ordered Sn₀.₅Ge₀.₅S in No. 166 by PBE -> enthalpy of formation -0.31 eV/atom
InBNSb in P3m1 by LDA (remark: doubtful: it includes the strain energy of another functional's geometry) -> enthalpy of formation 0.51 eV/atom
CoAg in No. 187 by PBEsol -> enthalpy of formation 0.47 eV/atom
WGeO₄ in No. 65 by PBEsol -> enthalpy of formation -1.82 eV/atom
Mg₄CuGaO₆ in No. 10 by PBEsol -> enthalpy of formation -2.22 eV/atom
YPt2Ga2 in I4/mmm by PET-OMat-S (machine-learned potential) -> enthalpy of formation -0.87 eV/atom
Mg₅Cd₂O₇ in No. 12 by optB86b-vdW (remark: doubtful: it includes the strain energy of another functional's geometry) -> enthalpy of formation -2.39 eV/atom
Al₂NP in No. 156 by PET-MAD-S 1.6 (machine-learned potential) -> enthalpy of formation -0.82 eV/atom
Ni2GeSi in Pmc21 by PBE -> enthalpy of formation -0.39 eV/atom
MoCuCo₂ in No. 123 by r2SCAN (remark: doubtful: it includes the strain energy of another functional's geometry) -> enthalpy of formation 0.34 eV/atom
BiAlS₃ in No. 161 by PBEsol -> enthalpy of formation -0.69 eV/atom
Ba2ZrTiO6 in P4/mmm, started as Pmm2 by MACE-MPA-0 (machine-learned potential) -> enthalpy of formation -3.29 eV/atom
TiWCN in No. 160 by PBE -> enthalpy of formation -0.69 eV/atom
beta-Sn₃N₄ by PBE+D3(BJ) -> enthalpy of formation 0.20 eV/atom
CsMgBi in No. 129 by PBEsol -> enthalpy of formation -0.52 eV/atom
MnBN₂ in No. 187 by LDA (remark: doubtful: it includes the strain energy of another functional's geometry) -> enthalpy of formation -0.23 eV/atom
HfGeZr2O8 in I-42m by PBE -> enthalpy of formation -3.03 eV/atom
Ge2Sc2Te5 in R3m by LDA -> enthalpy of formation -0.72 eV/atom
NbMoSe₂Te₂ in No. 6 by SevenNet-l3i5 (machine-learned potential) (remark: doubtful: it includes the strain energy of another functional's geometry) -> enthalpy of formation -0.51 eV/atom
Sr₂ZnN₂ in No. 139 by LDA (remark: doubtful: it includes the strain energy of another functional's geometry) -> enthalpy of formation -0.83 eV/atom
ordered Sc₀.₅Al₀.₅Hf₂N in No. 187 by PBEsol -> enthalpy of formation -1.10 eV/atom
Au₂TeO₃ in No. 28 by r2SCAN (remark: doubtful: it includes the strain energy of another functional's geometry) -> enthalpy of formation -0.39 eV/atom
CrMnSe₂ in No. 44 by LDA (remark: doubtful: it includes the strain energy of another functional's geometry) -> enthalpy of formation -0.02 eV/atom
ordered Sc₀.₈In₀.₂N in No. 87 by PBEsol -> enthalpy of formation -1.64 eV/atom
ScInO₃ in No. 161 by RPBE -> enthalpy of formation -2.48 eV/atom
BaGeZr2O6 in Pmm2 by SevenNet-0 (machine-learned potential) -> enthalpy of formation -2.80 eV/atom
AuSbSn₂ in No. 164 by PBE -> enthalpy of formation -0.04 eV/atom
Au₅Cu₃Sn₈ in No. 10 by vdW-DF2 -> enthalpy of formation 0.03 eV/atom
ordered Sn₀.₂₅Si₀.₂₅Ge₀.₅ in No. 25 by PBEsol -> enthalpy of formation 0.23 eV/atom
InTe in No. 160 by SevenNet-l3i5+D3(BJ) (machine-learned potential) -> enthalpy of formation -0.28 eV/atom; vs experimental value: InTe (I4/mcm): formation enthalpy -17.2 kcal/mol (298 K)
K₂Na₂OI₂ in No. 139 by PBEsol -> enthalpy of formation -1.35 eV/atom
AlBSb₂ in No. 160 by r2SCAN -> enthalpy of formation 0.25 eV/atom